Computed values

With PET-OMat-S (machine-learned potential), we obtain for ThCr2Si2-type GdIr$_2$Si$_2$ (biaxially strained by -2% in the (001) plane) a frequency of the highest optical mode at Γ in the computed cell of 454.1 cm⁻¹, a strain energy of 16.43 meV/atom and an average in-plane stress (tensile positive) of -7.974 GPa. Calculations on Ba$_4$Hf$_3$O$_{10}$ (space group No. 139) (under 2 GPa) with GGA-PBEsol yield a lowest ω$_{opt}$(Γ) (< 0 if imaginary) of 50.38 cm⁻¹, an average ε$_∞$ of 4.632, a n$_{avg}$ (long-wavelength limit, mean over directions) of 2.152 and a birefringence n$_∥$ − n$_⊥$ relative to the optic axis of 0.011.